Calculated properties

| Formula | Symmetry | Functional | Result |
|---|---|---|---|
| B2 CoGa | Pm-3m, #221 | r2SCAN | largest atomic moment 0.72 μB; magnetisation 0.00 T; size of the spin polarisation at Fermi level 0.00 %; lead of parallel spins over the best other order -39 meV per magnetic atom |
| MnBO3 | C2/c | r2SCAN+U | largest atomic moment 3.41 μB; magnetisation 1.02 T; lead of parallel spins over the best other order 8 meV per magnetic atom |